Relaxed structures from a DFT study of Si(OEt)4 adsorbed on W(110), with half a layer of O in threefold hollows (2×1)

They can include metastable forms and reference structures, such as a clean host or a free molecule. Learned potentials proposed many of the starting structures, and made any amorphous part.

A slab (C8H20O12SiW64), relaxed in r2SCAN+rVV10 with the first 32 atoms held:
105
Lattice="10.9511 0 0 -3.6504 10.3248 0 0 0 32" pbc="T T F"
W 0.913 1.291 5
W 3.65 1.291 5
W 6.388 1.291 5
W 9.126 1.291 5
W 0 3.872 5
W 2.738 3.872 5
W 5.476 3.872 5
W 8.213 3.872 5
W -0.913 6.453 5
W 1.825 6.453 5
W 4.563 6.453 5
W 7.301 6.453 5
W -1.825 9.034 5
W 0.913 9.034 5
W 3.65 9.034 5
W 6.388 9.034 5
W 0 0 7.235
W 2.738 0 7.235
W 5.476 0 7.235
W 8.213 0 7.235
W -0.913 2.581 7.235
W 1.825 2.581 7.235
W 4.563 2.581 7.235
W 7.301 2.581 7.235
W -1.825 5.162 7.235
W 0.913 5.162 7.235
W 3.65 5.162 7.235
W 6.388 5.162 7.235
W -2.738 7.744 7.235
W 0 7.744 7.235
W 2.738 7.744 7.235
W 5.476 7.744 7.235
W 0.908 1.299 9.497
W 3.644 1.303 9.482
W 6.369 1.307 9.518
W 9.105 1.302 9.456
W -0.007 3.879 9.494
W 2.73 3.877 9.466
W 5.465 3.883 9.507
W 8.197 3.89 9.452
W -0.922 6.461 9.492
W 1.807 6.461 9.45
W 4.553 6.467 9.493
W 7.282 6.474 9.452
W -1.833 9.043 9.495
W 6.367 9.05 9.459
W 0.897 9.05 9.465
W 3.63 9.053 9.505
W 3.549 5.249 11.646
W 5.354 0.053 11.738
W 10.829 0.08 11.661
W 1.821 2.548 11.707
W 4.444 2.637 11.744
W 7.318 2.561 11.697
W 9.93 2.664 11.653
W 0.93 5.131 11.707
W 6.405 5.15 11.697
W 9.029 5.249 11.651
W 0.001 7.706 11.688
W 5.482 7.726 11.712
W 2.636 7.816 11.651
W 8.102 7.823 11.658
W -0.925 10.288 11.701
W 4.567 10.302 11.712
O 1.337 0.894 12.861
O 6.855 0.945 12.878
O 0.416 3.475 12.86
O 5.975 3.54 12.859
O -0.483 6.059 12.856
O 4.997 6.076 12.855
O -1.403 8.633 12.854
O 4.062 8.645 12.868
H 1.107 8.117 13.998
O 3.951 2.38 14.207
H 4.025 4.433 14.165
O 0.985 10.15 14.181
H 1.676 3.75 14.828
C 1.075 8.836 14.827
H 6.613 2.73 14.901
C 3.831 3.669 14.915
H -1.671 9.836 14.908
H 3.206 8.847 15.111
H 7.934 0.638 15.152
Si 4.316 1.099 15.201
H 0.663 1.575 15.278
H 0.15 8.659 15.377
H 4.636 3.733 15.648
C 2.481 3.857 15.556
C 2.3 8.673 15.691
H 8.834 2.031 15.758
H 10.754 0.16 15.883
C 7.958 1.402 15.93
C 6.714 2.256 15.88
C -1.727 10.269 15.91
C 0.681 0.792 16.036
H 2.438 4.872 15.96
H 2.319 7.643 16.055
O 3.113 0.703 16.197
O 5.539 1.482 16.176
H 2.319 3.155 16.372
H 6.761 3.043 16.638
H 2.287 9.343 16.55
H -1.749 9.45 16.635
H 8.064 0.919 16.903
H 0.611 1.244 17.027

A slab (C8H20O12SiW64), relaxed in r2SCAN+rVV10 with the first 32 atoms held:
105
Lattice="10.9511 0 0 -3.6504 10.3248 0 0 0 32" pbc="T T F"
W 0.913 1.291 5
W 3.65 1.291 5
W 6.388 1.291 5
W 9.126 1.291 5
W 0 3.872 5
W 2.738 3.872 5
W 5.476 3.872 5
W 8.213 3.872 5
W -0.913 6.453 5
W 1.825 6.453 5
W 4.563 6.453 5
W 7.301 6.453 5
W -1.825 9.034 5
W 0.913 9.034 5
W 3.65 9.034 5
W 6.388 9.034 5
W 0 0 7.235
W 2.738 0 7.235
W 5.476 0 7.235
W 8.213 0 7.235
W -0.913 2.581 7.235
W 1.825 2.581 7.235
W 4.563 2.581 7.235
W 7.301 2.581 7.235
W -1.825 5.162 7.235
W 0.913 5.162 7.235
W 3.65 5.162 7.235
W 6.388 5.162 7.235
W -2.738 7.744 7.235
W 0 7.744 7.235
W 2.738 7.744 7.235
W 5.476 7.744 7.235
W 0.904 1.3 9.493
W 3.632 1.299 9.452
W 6.379 1.303 9.494
W 9.108 1.311 9.451
W -0.009 3.881 9.495
W 2.722 3.888 9.466
W 5.456 3.89 9.502
W 8.193 3.886 9.457
W -0.917 6.462 9.495
W 1.819 6.466 9.484
W 4.544 6.469 9.517
W 7.281 6.465 9.454
W -1.831 9.042 9.494
W 0.906 9.039 9.467
W 3.64 9.044 9.508
W 6.372 9.052 9.452
W 5.377 0.085 11.648
W 10.857 0.087 11.652
W 1.828 2.544 11.694
W 7.309 2.561 11.71
W 4.461 2.652 11.65
W 9.928 2.661 11.657
W 0.899 5.125 11.701
W 6.394 5.136 11.707
W 3.527 5.212 11.737
W 9.005 5.242 11.657
W -0.003 7.712 11.706
W 5.495 7.722 11.697
W 8.106 7.827 11.651
W -0.894 10.296 11.709
W 4.582 10.311 11.697
W 2.62 7.798 11.754
O 1.343 0.899 12.859
O 6.822 0.909 12.856
O 0.422 3.471 12.855
O 5.902 3.484 12.864
O -0.493 6.061 12.854
O 5.03 6.099 12.87
O -1.41 8.639 12.858
O 4.16 8.703 12.863
H 3.814 3.162 14.106
O 2.851 4.965 14.214
O 2.186 7.527 14.222
H 2.335 9.578 14.234
H -0.072 8.934 14.77
C 3.377 3.773 14.898
H 1.503 2.712 14.968
H 4.982 7.812 15.01
C 2.077 8.805 14.953
H 0.066 4.712 15.155
Si 2.551 6.249 15.219
H 5.658 6.22 15.347
H -0.477 6.374 15.363
C 0.702 9.021 15.533
C 2.322 2.985 15.634
H 4.192 4.094 15.552
H 2.847 8.816 15.729
C 5.096 7.049 15.787
C 0.015 5.539 15.869
H 0.661 10.035 15.941
H 2.782 2.062 15.995
O 1.346 5.937 16.244
O 3.8 6.571 16.185
H 0.49 8.321 16.341
H 1.929 3.53 16.491
H 6.793 7.964 16.715
H 9.192 4.854 16.849
C 5.801 7.607 16.998
C -0.739 5.139 17.113
H 5.242 8.444 17.421
H -0.26 4.293 17.605
H -0.783 5.969 17.82
H 5.911 6.843 17.768

A slab (C8H20O12SiW64), relaxed in r2SCAN+rVV10 with the first 32 atoms held:
105
Lattice="10.9511 0 0 -3.6504 10.3248 0 0 0 32" pbc="T T F"
W 0.913 1.291 5
W 3.65 1.291 5
W 6.388 1.291 5
W 9.126 1.291 5
W 0 3.872 5
W 2.738 3.872 5
W 5.476 3.872 5
W 8.213 3.872 5
W -0.913 6.453 5
W 1.825 6.453 5
W 4.563 6.453 5
W 7.301 6.453 5
W -1.825 9.034 5
W 0.913 9.034 5
W 3.65 9.034 5
W 6.388 9.034 5
W 0 0 7.235
W 2.738 0 7.235
W 5.476 0 7.235
W 8.213 0 7.235
W -0.913 2.581 7.235
W 1.825 2.581 7.235
W 4.563 2.581 7.235
W 7.301 2.581 7.235
W -1.825 5.162 7.235
W 0.913 5.162 7.235
W 3.65 5.162 7.235
W 6.388 5.162 7.235
W -2.738 7.744 7.235
W 0 7.744 7.235
W 2.738 7.744 7.235
W 5.476 7.744 7.235
W 0.904 1.304 9.493
W 3.633 1.306 9.454
W 6.38 1.298 9.495
W 9.108 1.301 9.455
W -0.016 3.887 9.503
W 2.719 3.886 9.457
W 5.469 3.88 9.497
W 8.197 3.885 9.462
W -0.93 6.467 9.514
W 1.806 6.465 9.458
W 4.559 6.461 9.498
W 7.288 6.464 9.472
W -1.836 9.044 9.506
W 0.895 9.047 9.457
W 3.646 9.041 9.498
W 6.376 9.042 9.464
W 10.851 0.092 11.647
W 5.379 0.083 11.657
W 7.312 2.546 11.7
W 1.839 2.559 11.711
W 4.458 2.658 11.656
W 9.939 2.661 11.66
W 0.926 5.138 11.713
W 6.395 5.129 11.712
W 3.537 5.241 11.655
W 9.021 5.234 11.699
W 0.018 7.719 11.71
W 5.48 7.714 11.71
W 2.634 7.827 11.66
W 8.103 7.809 11.712
W -0.896 10.304 11.704
W 4.579 10.296 11.712
O 1.353 0.915 12.855
O 6.817 0.899 12.862
O 0.424 3.483 12.865
O 5.892 3.471 12.851
O -0.467 6.077 12.87
O 4.991 6.06 12.85
O 4.08 8.642 12.867
O -1.362 8.679 12.862
H 6.929 9.681 13.988
H 7.971 3.132 14.271
O 7.284 7.692 14.26
O 7.933 5.175 14.374
H 5.129 4.637 14.797
C 7.193 9.027 14.829
H -0.691 3.956 14.919
H 3.655 6.672 14.933
H -0.726 7.872 14.862
C 8.113 3.895 15.042
H -2.763 9.329 15.165
Si 7.397 6.416 15.321
H 2.813 5.209 15.468
H 5.159 8.867 15.508
H -0.062 6.407 15.588
C 9.483 3.768 15.661
C 4.94 5.147 15.743
C 3.629 5.898 15.702
H 7.316 3.762 15.78
C -0.364 7.435 15.792
C 6.133 9.169 15.894
H 9.611 2.748 16.034
O 6.009 6.047 16.046
H 0.518 7.996 16.112
H 6.081 10.222 16.182
H 4.923 4.394 16.538
H -1.345 4.457 16.496
O 8.354 6.752 16.567
H 3.421 6.367 16.666
H 6.355 8.581 16.786
C -1.421 7.495 16.869
H -1.714 8.532 17.067
H -1.042 7.083 17.808

A slab (C8H20O12SiW64), relaxed in r2SCAN+rVV10 with the first 32 atoms held:
105
Lattice="10.9511 0 0 -3.6504 10.3248 0 0 0 32" pbc="T T F"
W 0.913 1.291 5
W 3.65 1.291 5
W 6.388 1.291 5
W 9.126 1.291 5
W 0 3.872 5
W 2.738 3.872 5
W 5.476 3.872 5
W 8.213 3.872 5
W -0.913 6.453 5
W 1.825 6.453 5
W 4.563 6.453 5
W 7.301 6.453 5
W -1.825 9.034 5
W 0.913 9.034 5
W 3.65 9.034 5
W 6.388 9.034 5
W 0 0 7.235
W 2.738 0 7.235
W 5.476 0 7.235
W 8.213 0 7.235
W -0.913 2.581 7.235
W 1.825 2.581 7.235
W 4.563 2.581 7.235
W 7.301 2.581 7.235
W -1.825 5.162 7.235
W 0.913 5.162 7.235
W 3.65 5.162 7.235
W 6.388 5.162 7.235
W -2.738 7.744 7.235
W 0 7.744 7.235
W 2.738 7.744 7.235
W 5.476 7.744 7.235
W 6.373 9.056 9.448
W 0.903 1.3 9.49
W 3.633 1.297 9.45
W 6.377 1.303 9.496
W 9.107 1.314 9.451
W -0.009 3.882 9.497
W 2.721 3.888 9.467
W 5.455 3.891 9.505
W 8.191 3.886 9.459
W -0.917 6.461 9.498
W 1.821 6.465 9.488
W 4.545 6.468 9.514
W 7.281 6.463 9.453
W -1.832 9.041 9.492
W 0.906 9.037 9.468
W 3.639 9.045 9.507
W 10.855 0.09 11.648
W 4.46 2.646 11.646
W 8.106 7.829 11.647
W 5.377 0.078 11.656
W 1.822 2.544 11.687
W 7.304 2.562 11.715
W 9.927 2.663 11.661
W 0.896 5.125 11.708
W 6.39 5.139 11.707
W 3.523 5.196 11.748
W 9.003 5.245 11.663
W -0.002 7.708 11.711
W 5.496 7.727 11.684
W -0.896 10.295 11.704
W 4.582 10.318 11.693
W 2.62 7.796 11.756
O 1.342 0.896 12.855
O 6.816 0.905 12.863
O 0.422 3.474 12.858
O 5.883 3.482 12.87
O -0.496 6.06 12.864
O 5.036 6.125 12.867
O -1.415 8.64 12.853
O 4.168 8.715 12.852
H 2.92 2.858 13.978
O 3.029 4.893 14.153
O 2.348 7.436 14.253
H 2.489 9.488 14.405
H 0.048 8.91 14.586
H 5.342 7.779 14.723
C 2.928 3.584 14.801
H 6.493 5.544 14.884
C 2.146 8.668 15.034
H 5.034 3.362 15.161
Si 2.916 6.194 15.177
H 1.961 3.531 15.302
H 7.551 6.862 15.403
C 0.706 8.821 15.449
C 6.638 6.313 15.645
C 4.096 3.295 15.712
C 5.461 7.258 15.674
H 2.81 8.63 15.904
O 4.256 6.547 15.992
H 0.376 7.971 16.047
H 0.606 9.732 16.046
H 3.988 2.276 16.093
O 1.8 5.837 16.291
H 5.589 8.012 16.457
H 4.14 3.976 16.563
H 6.77 5.827 16.613
C 1.97 5.513 17.669
H 1.836 4.431 17.78
H 2.987 5.764 17.985
H -0.061 6.033 18.148
H 1.105 7.337 18.419
C 0.948 6.26 18.494
H 1.029 5.972 19.544

The free adsorbate (C8H20O4Si), relaxed in r2SCAN+rVV10:
33
C8H20O4Si
Si 0 -0.001 -0.339
C 3.514 0.645 1.32
C 2.525 0.683 0.179
O 1.234 0.325 0.673
H 3.571 -0.358 1.743
H 3.209 1.332 2.111
H 4.507 0.933 0.972
H 2.827 -0.009 -0.616
H 2.481 1.688 -0.259
C -1.861 2.927 -0.58
C -0.421 2.584 -0.898
O -0.295 1.237 -1.351
H -1.946 3.979 -0.3
H -2.496 2.748 -1.449
H -2.226 2.322 0.251
H -0.044 3.221 -1.702
H 0.211 2.748 -0.017
C 1.857 -2.931 -0.569
C 0.417 -2.589 -0.888
O 0.29 -1.243 -1.346
H 2.491 -2.756 -1.44
H 2.223 -2.321 0.258
H 1.942 -3.981 -0.285
H 0.038 -3.229 -1.688
H -0.215 -2.748 -0.005
C -3.508 -0.639 1.335
C -2.523 -0.682 0.191
O -1.23 -0.321 0.679
H -3.564 0.367 1.752
H -4.502 -0.929 0.99
H -3.201 -1.321 2.128
H -2.48 -1.689 -0.243
H -2.826 0.006 -0.607

A slab (C8H20O12SiW64), relaxed in rev-vdW-DF2 with the first 32 atoms held:
105
Lattice="10.9873 0 0 -3.6624 10.3589 0 0 0 32.1056" pbc="T T F"
W 0.916 1.295 5.017
W 3.662 1.295 5.017
W 6.409 1.295 5.017
W 9.156 1.295 5.017
W 0 3.885 5.017
W 2.747 3.885 5.017
W 5.494 3.885 5.017
W 8.24 3.885 5.017
W -0.916 6.474 5.017
W 1.831 6.474 5.017
W 4.578 6.474 5.017
W 7.325 6.474 5.017
W -1.831 9.064 5.017
W 0.916 9.064 5.017
W 3.662 9.064 5.017
W 6.409 9.064 5.017
W 0 0 7.259
W 2.747 0 7.259
W 5.494 0 7.259
W 8.24 0 7.259
W -0.916 2.59 7.259
W 1.831 2.59 7.259
W 4.578 2.59 7.259
W 7.325 2.59 7.259
W -1.831 5.179 7.259
W 0.916 5.179 7.259
W 3.662 5.179 7.259
W 6.409 5.179 7.259
W -2.747 7.77 7.259
W 0 7.77 7.259
W 2.747 7.77 7.259
W 5.494 7.77 7.259
W 0.909 1.303 9.526
W 3.655 1.308 9.508
W 6.391 1.309 9.546
W 9.135 1.308 9.485
W -0.007 3.892 9.525
W 2.737 3.891 9.494
W 5.481 3.895 9.537
W 8.223 3.904 9.481
W -0.925 6.483 9.521
W 1.813 6.484 9.48
W 4.568 6.488 9.523
W 7.306 6.496 9.482
W -1.84 9.073 9.524
W 0.9 9.082 9.494
W 3.643 9.082 9.533
W 6.388 9.08 9.486
W 10.862 0.086 11.698
W 1.824 2.559 11.738
W 7.338 2.576 11.729
W 9.962 2.682 11.692
W 0.929 5.154 11.741
W 6.421 5.171 11.732
W 3.559 5.273 11.684
W 9.056 5.273 11.691
W -0.002 7.737 11.723
W 2.641 7.848 11.688
W 5.497 7.755 11.744
W 8.126 7.855 11.696
W -0.933 10.326 11.732
W 4.579 10.341 11.742
W 5.369 0.065 11.774
W 4.457 2.648 11.771
O 1.34 0.901 12.905
O 6.886 0.954 12.918
O 0.425 3.493 12.907
O 5.984 3.548 12.902
O -0.481 6.084 12.903
O 5.017 6.101 12.901
O -1.406 8.666 12.9
O 4.081 8.679 12.91
H 1.198 8.165 14.069
H 3.787 4.433 14.152
O 3.907 2.384 14.296
O 1.027 10.199 14.282
C 1.157 8.876 14.915
H 6.585 2.797 14.986
C 3.745 3.691 14.962
H -1.644 9.811 14.995
H 1.582 3.631 15.067
H 3.303 8.927 15.19
H 7.958 0.732 15.276
Si 4.316 1.111 15.306
H 0.621 1.466 15.408
H 0.236 8.663 15.475
H 4.618 3.871 15.605
C 2.444 3.818 15.722
C 2.394 8.73 15.774
H 8.828 2.162 15.879
H 10.8 0.004 16.016
C 6.692 2.34 15.983
C -1.71 10.226 16.012
C 7.958 1.51 16.051
H 2.369 4.852 16.097
H 2.436 7.688 16.132
C 0.677 0.671 16.163
O 3.12 0.668 16.309
O 5.525 1.547 16.297
H 2.4 3.136 16.582
H 2.369 9.395 16.648
H 6.723 3.15 16.731
H -1.697 9.387 16.728
H 8.068 1.037 17.038
H 0.605 1.115 17.167

A slab (C8H20O12SiW64), relaxed in vdW-DF2 with the first 32 atoms held:
105
Lattice="11.2424 0 0 -3.7475 10.5994 0 0 0 32.8512" pbc="T T F"
W 0.937 1.325 5.133
W 3.747 1.325 5.133
W 6.558 1.325 5.133
W 9.369 1.325 5.133
W 0 3.975 5.133
W 2.811 3.975 5.133
W 5.622 3.975 5.133
W 8.431 3.975 5.133
W -0.937 6.625 5.133
W 1.873 6.625 5.133
W 4.684 6.625 5.133
W 7.495 6.625 5.133
W -1.874 9.274 5.133
W 0.937 9.274 5.133
W 3.747 9.274 5.133
W 6.558 9.274 5.133
W 0 0 7.427
W 2.811 0 7.427
W 5.622 0 7.427
W 8.431 0 7.427
W -0.937 2.65 7.427
W 1.873 2.65 7.427
W 4.684 2.65 7.427
W 7.495 2.65 7.427
W -1.874 5.299 7.427
W 0.937 5.299 7.427
W 3.747 5.299 7.427
W 6.558 5.299 7.427
W -2.811 7.95 7.427
W 0 7.95 7.427
W 2.811 7.95 7.427
W 5.622 7.95 7.427
W 3.734 1.339 9.722
W 9.349 1.338 9.709
W 2.796 3.985 9.713
W 8.414 3.991 9.707
W -0.945 6.634 9.749
W 1.854 6.636 9.703
W 4.677 6.637 9.749
W 7.476 6.642 9.707
W 0.919 9.291 9.713
W 6.538 9.289 9.71
W 0.933 1.334 9.754
W 6.544 1.336 9.765
W -0.006 3.982 9.751
W 5.611 3.983 9.761
W -1.879 9.285 9.753
W 3.734 9.289 9.755
W 5.497 0.082 12.009
W 11.113 0.087 11.974
W 1.894 2.612 12.023
W 7.529 2.623 12.018
W 4.56 2.728 12.011
W 10.187 2.741 11.971
W 0.967 5.266 12.019
W 6.589 5.277 12.019
W 3.631 5.397 11.959
W 9.256 5.393 11.969
W 0.021 7.913 12.009
W 5.646 7.922 12.025
W 2.695 8.035 11.963
W 8.31 8.035 11.974
W -0.921 10.562 12.022
W 4.711 10.569 12.024
O 1.374 0.914 13.184
O 7.024 0.944 13.19
O 0.44 3.566 13.184
O 6.101 3.599 13.181
O -0.489 6.218 13.183
O 5.129 6.224 13.183
O -1.44 8.863 13.18
O 4.181 8.869 13.187
H 0.842 8.442 14.661
H 4.105 4.511 14.756
O 3.937 2.459 14.934
O 0.88 10.486 14.916
H 1.67 3.968 15.325
C 3.831 3.814 15.545
H 3.169 9.033 15.454
C 0.997 9.124 15.497
H 6.591 2.776 15.568
H -1.764 10.16 15.584
H 7.903 0.66 15.721
H 0.68 1.677 15.753
Si 4.292 1.169 15.939
C 2.436 4.11 16.089
C 2.351 8.863 16.155
H 0.18 8.97 16.203
H 10.968 0.313 16.347
H 8.864 2.027 16.303
H 4.58 3.904 16.334
H 2.406 5.155 16.415
C 0.61 0.927 16.543
C 7.983 1.411 16.509
C 6.745 2.304 16.541
H 2.383 7.814 16.47
C 1.844 0.029 16.561
O 3.052 0.777 16.94
O 5.546 1.548 16.928
H 2.2 3.478 16.946
H 2.495 9.49 17.035
H 6.858 3.089 17.294
H -2.012 9.841 17.311
H 8.129 0.91 17.468
H 0.476 1.427 17.504
